| formula | symmetry | system | method | remark | result |
|---|---|---|---|---|---|
| tetragonal Ti2Rh | I4/mmm | W_Rh, 1 in 9 | DFT-HSE06 | - | mean density of states in a window of roughly ±0.4 eV centred on EF 0.560 states/eV per atom |
| orthorhombic CaRu2Ga3 | Cmcm | (110) facet, 12.1 Å film | DFT-HSE06 | - | calculated band gap Eg 0.00 eV |
| cubic V2WFe | Fm-3m | (110) facet, 6.2 Å film | DFT-PBEsol | doubtful | surface energy 3.24 J m⁻² |
| monoclinic ordered Hf0.5Ti0.5MoN2 | C2/m | (010) facet, 7.2 Å film | HISS | - | mean density of states in a window of roughly ±0.2 eV centred on EF 0.269 states/eV per atom |